Simulation summary

We ran RPBE//rev-vdW-DF2 on H2O2 adsorbed on Ir(111) precovered with 1.9 hfac per nm² (1.61 nm² cell, hfac: hexafluoroacetylacetonate) (remark: the same calculation in rev-vdW-DF2 missed its lab check on clean surfaces; an adsorbed state may be short-lived) and found that its adsorption energy ΔE_ads (exothermic negative) is 0.27 eV. We ran RPBE//rev-vdW-DF2 on SiH3Cl adsorbed on Si-terminated CoSi2(111) precovered with 4.0 (Cp) per nm² (1.49 nm² cell) (remark: the same calculation in rev-vdW-DF2 missed its lab check on clean surfaces; the layer has a lower arrangement that the search missed) and found that its adsorption energy ΔE_ads (exothermic negative) is 0.21 eV. When AlFI2 at Al-terminated ZrAl3(110) (D0₂₃ phase) is calculated with RPBE//rev-vdW-DF2 (remark: the same calculation in rev-vdW-DF2 missed its lab check), the adsorption energy ΔE_ads (exothermic negative) is -1.73 eV and the formation energy referenced to solid Al and gas-phase HF, HI and H2 is -4.68 eV. We ran rev-vdW-DF2//r2SCAN+rVV10 on CoCp(CO)2 adsorbed on 4H-SiC(0001), with one H on each top Si atom (molecular adsorbate, areal density 1.02 nm⁻²) (remark: not checked against measurements) and found that its adsorbate binding energy Eb (more negative = stronger binding) is -0.38 eV. We ran rev-vdW-DF2//r2SCAN+rVV10 on CH4 adsorbed on GaN(10-10) carrying a single NH2 on every top-layer Ga and a single H on every top-layer N (molecular adsorbate, areal density 1.01 nm⁻²) (remark: not checked against measurements) and found that its adsorbate binding energy Eb (more negative = stronger binding) is -0.14 eV. When AsH3 on an initially clean (110) surface of In0.5Ga0.5As (molecular adsorbate, areal density 0.69 nm⁻²) is calculated with r2SCAN+rVV10 (remark: this method missed its lab check; the alloy is an ordered stand-in), the adsorbate binding energy Eb (more negative = stronger binding) is -0.64 eV. When pyridine adsorbed on Ge(110), with one H on each top Ge atom (molecular adsorbate, areal density 0.74 nm⁻²) is calculated with r2SCAN+rVV10 (remark: not checked against measurements), the adsorbate binding energy Eb (more negative = stronger binding) is -0.36 eV. We ran optB88-vdW//rev-vdW-DF2 on HCHO on Rh(111) at an initial Cp coverage of 1.9 nm⁻² (periodic surface cell of 1.57 square nanometres) (remark: the same calculation in rev-vdW-DF2 missed its lab check on clean surfaces) and found that its adsorption energy ΔE_ads (exothermic negative) is -1.14 eV. We ran RPBE//rev-vdW-DF2 on IrCl(CO)3 on the Al/Ir-terminated (110) surface of IrAl at an initial H coverage of 7.8 atoms nm⁻² (periodic surface cell of 1.02 square nanometres) (remark: the same calculation in rev-vdW-DF2 missed its lab check on clean surfaces; a bond is so stretched that an adsorbate may be little more than its pieces; an adsorbed state may be short-lived) and found that its adsorption energy ΔE_ads (exothermic negative) is -1.43 eV. We ran optB88-vdW//rev-vdW-DF2 on CH4 adsorbed on Ru(10-15) already carrying 7.4 CH3 adsorbates per square nanometre (periodic surface cell of 1.35 square nanometres) (remark: the same calculation in rev-vdW-DF2 missed its lab check on clean surfaces) and found that its adsorption energy ΔE_ads (exothermic negative) is -0.24 eV and its change in E_ads with respect to the pristine surface (positive = less strongly bound) is 0.07 eV. We ran vdW-DF2 on TaF5 adsorbed on TiN(111), with a full layer of NH in the places of the next N (coverage 1.08 per nm², intact) (remark: not checked against measurements; an idealized termination; counts from the monomer, though the vapour can be largely dimers) and found that its adsorbate binding energy Eb (more negative = stronger binding) is -0.96 eV. When CH3 adsorbed on Si-terminated IrSi(011) (axes b < a < c) carrying 12.7 preadsorbed Si per nm² (periodic surface cell of 1.57 square nanometres) is calculated with optB88-vdW//rev-vdW-DF2 (remark: the same calculation in rev-vdW-DF2 missed its lab check on clean surfaces), the adsorption energy ΔE_ads (exothermic negative) is -2.79 eV and the change in E_ads with respect to the pristine surface (positive = less strongly bound) is -0.14 eV.